{"formula": "B2 S2 Se1", "sg": "C2", "xc": "r²SCAN+rVV10", "calculated direct band gap [eV]": 1.28}
{"formula": "SrCeBiAuO6", "sg": "Pm", "xc": "DFT-r2SCAN", "formation energy from the elements [eV per atom]": -2.1}
{"formula": "YZrNi2Si2", "sg": "P-6m2", "xc": "DFT-r2SCAN", "intrinsic resistivity at 300 K [μΩ·cm]": 31}
{"formula": "(201)-oriented As2 S1 Se2 surface", "sg": "C2/m", "xc": "r²SCAN+rVV10", "surface energy per unit area [J m⁻²]": 0.2}